Within rVV10, C12H12Cl4AgN2 in P-1 is found to have an atomic volume of 12 Å^3/atom. Within SCAN+rVV10, CrV2MoN4 in P-3m1 (+1% biaxial strain in the (0001) plane) is found to have an atomic volume of 9 Å^3/atom. Within LDA+U, ordered Mg<sub>0.25</sub>Zn<sub>0.75</sub>S in #156 is found to have an atomic volume of 19 Å^3/atom. N<sub>2</sub>O in #62 (at 6 GPa) was studied in rev-vdW-DF2, where its atomic volume equals 11 Å^3/atom. Within PET-OMAD-S+D3(BJ) (machine-learned potential), the potassium gold copper selenide K<sub>2</sub>AuCuSe<sub>2</sub> in #12 is found to have an atomic volume of 28 Å^3/atom. Within EAM (force field), Co<sub>5</sub>Pd<sub>4</sub>Ni intermetallic in #156 (+2% uniaxial strain along [1-100]) is found to have an atomic volume of 13 Å^3/atom. Within HSEsol, the lithium lutetium platinum germanide LiLuPtGe in #216 is found to have an atomic volume of 16 Å^3/atom. Within PBEsol, Al<sub>3</sub>B<sub>2</sub>N<sub>6</sub>Y in #156 (at 10 GPa) is found to have an atomic volume of 9 Å^3/atom.